First-principles data

Calculations on the point defect As_N in GaN (charge +1, spin 1/2, about C1 symmetry, nucleus: Ga with 3 N at 1.90 to 1.91 Å and 1 As at 2.36 Å, 2.36 Å from the atom with the most spin) with HSE (remark: the isotropic part lacks core polarization) yield a ⁶⁹Ga principal hyperfine coupling constant (smallest in magnitude) of -38.0 MHz, an intermediate-magnitude principal value of the ⁶⁹Ga hyperfine tensor of -143 MHz and a largest-magnitude principal value of the ⁶⁹Ga hyperfine tensor of -144 MHz.
With HSE, we obtain for the point defect V_Ga in monoclinic Ga2O3 (charge -2, spin 1/2, on the Ga site with 4 O at a mean 1.84 Å, about Cs symmetry, nucleus: Ga with 4 O at 1.83 to 1.87 Å, 4.29 Å from the atom with the most spin) (remark: the state is in doubt; the isotropic part lacks core polarization) a ⁶⁹Ga principal hyperfine coupling constant (smallest in magnitude) of -3.40 MHz, an intermediate-magnitude principal value of the ⁶⁹Ga hyperfine tensor of -4.48 MHz and a largest-magnitude principal value of the ⁶⁹Ga hyperfine tensor of -4.53 MHz.